Simulation summary

At the RPBE//rev-vdW-DF2 level, the reaction H2O2* + Cl* → OOH* + HCl* on Rh(111) precovered with 6.0 Cl per nm² (1.01 nm² cell) (remark: not checked against measurements; an adsorbed state may be short-lived) shows a ΔrE for separately adsorbed species of 0.96 eV.
According to rev-vdW-DF2, SiCl2OCH3* dissociation into CH3O* + SiCl2* on the silicon-terminated (210) surface of HfSi (b < c < a setting) (remark: not checked against measurements) has a ΔrE for separately adsorbed species of 0.12 eV.
At the RPBE//rev-vdW-DF2 level, the elementary step PH* → H* + P* on the (110) surface of tetragonal MoSi2 terminated by both Mo and Si (remark: not checked against measurements) shows a ΔrE for separately adsorbed species of -0.69 eV.
At the RPBE//rev-vdW-DF2 level, the reaction AlCpCl2* → AlCpCl* + Cl* on Al-terminated Ni2Al3(10-11) (remark: this method puts whole depositions too far uphill) shows a ΔrE for separately adsorbed species of 0.11 eV.